Computed values

YRh₄Ge₆ (yttrium rhodium germanide) (I4̄2m) by r2SCAN -> Tc with μ* = 0.10 2.0 K, Tc with μ* = 0.16 0.71 K
312 MAX phase Ti₃SnC₂ by PBEsol+SOC -> Tc with μ* = 0.10 0.00 K, Tc with μ* = 0.16 0.00 K
ScAl₃ intermetallic (P6₃/mmc) by r2SCAN -> Tc with μ* = 0.10 0.00 K, Tc with μ* = 0.16 0.00 K
V₃AlC₂ (vanadium aluminum carbide) (P6₃/mmc) by r2SCAN -> Tc with μ* = 0.10 0.00 K, Tc with μ* = 0.16 0.00 K
Ba₂PdCuP₂ (barium palladium copper phosphide) (P6̄m2) by r2SCAN -> Tc with μ* = 0.10 0.00 K, Tc with μ* = 0.16 0.00 K
Ta₃C₂ (tantalum carbide) (R3̄m) by r2SCAN -> Tc with μ* = 0.10 0.74 K, Tc with μ* = 0.16 0.00 K
Nb₂SnC MAX phase by r2SCAN -> Tc with μ* = 0.10 2.1 K, Tc with μ* = 0.16 0.53 K
Y₂AgAu₃Al₄ intermetallic (P4̄m2) by PBEsol+SOC -> Tc with μ* = 0.10 0.56 K, Tc with μ* = 0.16 0.00 K
hexagonal TaSi₂ by PBEsol+SOC -> Tc with μ* = 0.10 1.0 K, Tc with μ* = 0.16 0.14 K
Sr₃Ag₂In₄ intermetallic (C2/m) by r2SCAN -> Tc with μ* = 0.10 0.13 K, Tc with μ* = 0.16 0.00 K